At the r²SCAN level, B on Mg's site next to Ga on Mg's site in MgO [Fm-3m] (charge +2) (remark: such values missed their lab check, which had only other elements) shows an initial-state contribution to the Mg 2p XPS binding-energy shift from the pristine crystal, averaged over 2 atoms 3.6 Å from the defect centre of 1.01 eV and a Mg 2p initial-state CLS (binding-energy scale, perfect-crystal reference) of one atom at a distance of 4.2 Å from the defect centre of 1.01 eV.